Simulation summary

BaYCuNiO₅ (#99), iron incorporated on the copper sublattice (Fe_{Cu}), sublattice concentration 1/4 | DFT-PBEsol (remark: doubtful) | near-Fermi-level density of states (DOS, window half-width ≈ 0.4 eV): 0.367 states/eV per atom | DOS spin polarization near EF: 7.05 % | total spin moment per cell: 5.135 μ_B | max. atomic spin moment ms: 2.693 μ_B